Simulation summary

With r2SCAN meta-GGA, we obtain for Rh4LaGe6 [I-42m, tetragonal] an interband ε2 (3 eV) of 19 and an interband ε2 (5 eV) of 10.

Calculations on YPd4CuGa2 [R-3m] with r2SCAN meta-GGA yield an interband ε2 (3 eV) of 7.9 and an interband ε2 (5 eV) of 6.5.

Calculations on Sn2Zn2Ca [P4/nmm, tetragonal] with r2SCAN meta-GGA yield an interband ε2 (0.5 eV) of 36, an interband ε2 (0.75 eV) of 15, an interband ε2 (1 eV) of 11, an interband ε2 (1.25 eV) of 8.6, an interband ε2 (1.5 eV) of 16 and an interband ε2 (2 eV) of 28.

With r2SCAN meta-GGA, we obtain for In2Pd6H [Fm-3m, cubic] an interband ε2 (3 eV) of 9.7 and an interband ε2 (5 eV) of 4.9.

With r2SCAN meta-GGA, we obtain for PdAgCs2F6 [Fm-3m, cubic] an interband ε2 (0.5 eV) of 6.2, an interband ε2 (0.75 eV) of 0.48, an interband ε2 (1 eV) of 0.19, an interband ε2 (1.25 eV) of 1.5, an interband ε2 (1.5 eV) of 1.5 and an interband ε2 (2 eV) of 0.40.

Calculations on Y5Sb4S [Immm] with r²SCAN+rVV10 yield an interband ε2 (0.5 eV) of 5.6, an interband ε2 (0.75 eV) of 2.5, an interband ε2 (1 eV) of 3.1, an interband ε2 (1.25 eV) of 5.9, an interband ε2 (1.5 eV) of 7.1 and an interband ε2 (2 eV) of 10.

With r2SCAN meta-GGA, we obtain for YNi2Al3 [P6/mmm] an interband ε2 (3 eV) of 16 and an interband ε2 (5 eV) of 9.8.

With r2SCAN meta-GGA, we obtain for LaYIn2 [Fm-3m] an interband ε2 (3 eV) of 9.2 and an interband ε2 (5 eV) of 5.3.